Calculated properties

formula, symmetry, theory, remark, hole eff. mass (directional harmonic avg.) [m₀]
trigonal PbZnSeTe, P3m1, GLLB-SC, -, 0.384
Ba2TiSnO6, Amm2, LDA+U, doubtful, 1.299